DFT results

Task: estimate the r2SCAN+rVV10 result for a surface Zr atom (bonded to 6 O, and to I of the adsorbate; 1.8 Å below the adsorbate-free surface's top heavy atom; one of 2 alike) beside reacted SiH2I2 (split into SiH2 (on O and Zr), I (on Zr) and I (with no bond to the surface)) on hydroxylated monoclinic ZrO2(-111), with 4.5 bridging OH per nm² (coverage 0.75 per nm²) (remark: other products may be lower).
Answer: shortest bond length Zr-O 2.07 Å, longest bond length Zr-O 2.21 Å and bond length Zr-I (to the adsorbate) 3.17 Å